First-principles data

At the PBEsol level, a (111) superlattice of rock-salt MgO and CaO (3 and 1 cation planes in turn, stress-free) (remark: not checked against measurements) shows an energy relative to 0.75 rock-salt MgO + 0.25 rock-salt CaO of 125.2 meV per formula unit.